According to mBJ, a Bi dopant on a Si site (Bi_Si) (site 1 of 3) in ordered Sn₀.₀₆₂₅Si₀.₄₃₇₅Ge₀.₅ in P3m1 (with 14.3% bismuth) has a computed gap between filled and empty levels of 0.000 eV.
According to r2SCAN+D3(BJ)-ATM, a neutral As-on-Sb antisite (site 1 of 3) in InGa5As3Sb3 in Pmm2 (24-atom cell) has a computed gap between filled and empty levels of 0.131 eV.
At the DFT (LDA) level, a Sb dopant on a Zn site (Sb_Zn) (site 1 of 4) in Hg₂Zn₄SeTe₅ in P3m1 (site fraction 1/12) shows a computed gap between filled and empty levels of 0.000 eV.
At the hybrid DFT (HSE06) level, a neutral Ge vacancy defect (Vac_Ge) in SnGeSi in I-4m2 (calculated in a cell of 30 atoms) shows a computed gap between filled and empty levels of 0.000 eV.
At the DFT (r2SCAN) level, As substituting for S in CdHg2SSe2 in Cm (1 in 6) shows a computed gap between filled and empty levels of 0.000 eV.
At the hybrid DFT (HSE06) level, a Gd dopant on a Nb site (Gd_Nb) in Mg₃Nb₆O₁₁ in P-3m1 (site fraction 1/12) shows a computed gap between filled and empty levels of 0.000 eV.
According to DFT-PBEsol, Al substituting for Hg (site 1 of 3) in Hg5Zn2Te7 in F222 (1 in 10) (remark: doubtful: it relaxed to a cell whose proportions differ from the given one's by over 8%) has a computed gap between filled and empty levels of 0.000 eV.
According to DFT-PBEsol, CdZn₂STe₂ in C222 has a computed gap between filled and empty levels of 0.000 eV.
At the rVV10 level, a neutral Ga interstitial in In2Ga2S3Se3 in Cm (30-atom cell) shows a computed gap between filled and empty levels of 0.000 eV.
At the DFT (r2SCAN) level, As substituting for Bi in BiInMn2O6 in R3 (1 in 4) shows a computed gap between filled and empty levels of 0.122 eV.
At the DFT (r2SCAN) level, a neutral In vacancy defect (Vac_In) (site 3 of 4) in In₄Ga₂As₃Sb₃ in P1 (calculated in a cell of 36 atoms) shows a computed gap between filled and empty levels of 0.000 eV.
At the N12 level, a neutral Mo vacancy defect (Vac_Mo) (site 4 of 4) in ordered MoS₀.₂₅Te₁.₇₅ in P1 (calculated in a cell of 24 atoms) shows a computed gap between filled and empty levels of 0.000 eV.
At the DFT-PBEsol level, a neutral Sn vacancy defect (Vac_Sn) (site 1 of 2) in SnSi₆ in Cm (calculated in a cell of 42 atoms) shows a computed gap between filled and empty levels of 0.000 eV.
According to revM06, a neutral Te vacancy defect (Vac_Te) (next to 1 Sc, 3 Tl and 2 Y) in YScTl₂Te₄ in P2/m (calculated in a cell of 32 atoms) has a computed gap between filled and empty levels of 1.904 eV.
According to HISS, a neutral O vacancy defect (Vac_O) (site 2 of 3) in Ba₂LaRuO₆ in P-1 (calculated in a cell of 30 atoms) (remark: not the ground state) has a computed gap between filled and empty levels of 1.286 eV, a net spin moment of the cell of 7 μB and a largest spin moment on one atom of 1.997 μB.
According to PBEsol+SOC, an As dopant on an O site (As_O) (site 1 of 4) in MgNiP₂O₇ in C2 (site fraction 1/21) has a computed gap between filled and empty levels of 0.598 eV.
According to DFT-PBEsol, a neutral In vacancy (site 2 of 4) in In6NAs5 in Cm (36-atom cell) has a computed gap between filled and empty levels of 0.000 eV.
At the PBE0 level, Au substituting for Nb in Ca2Nb2O7 in Fd-3m (1 in 8) shows a computed gap between filled and empty levels of 1.899 eV.
According to HSE06+D3(BJ), CuSiO₃ in Pmma (remark: not the ground state) has a computed gap between filled and empty levels of 3.865 eV and a largest spin moment on one atom of 0.751 μB.
According to DFT (r2SCAN), a Ta dopant on a Hf site (Ta_Hf) (site 1 of 3) in a sheet of Hf₃ZrSeTe₇ (site fraction 1/12) has a computed gap between filled and empty levels of 0.000 eV.
At the r2SCAN+D3(BJ) level, an As dopant on a Se site (As_Se) (site 2 of 4) in Hf₂SnS₂Se₄ in P3m1 (site fraction 1/16) (remark: doubtful: the moment doesn't fit the electron count, so bands are partly filled on this k-mesh) shows a computed gap between filled and empty levels of 0.000 eV.
According to hybrid DFT (HSE06), an Al dopant on an In site (Al_In) in Ag₄InBi in F-43m (site fraction 1/4) has a computed gap between filled and empty levels of 0.000 eV.
At the DFT-PBEsol level, a neutral In vacancy defect (Vac_In) (site 3 of 3) in In₃Ga₃AsSb₅ in P3m1 (calculated in a cell of 36 atoms) shows a computed gap between filled and empty levels of 0.000 eV.
At the DFT (LDA) level, a Tl dopant on an In site (Tl_In) in AgCuInGaSe₄ in I-4 (site fraction 1/4) (remark: doubtful: the k-points may have missed a band edge, or a crossing of bands) shows a computed gap between filled and empty levels of 0.132 eV.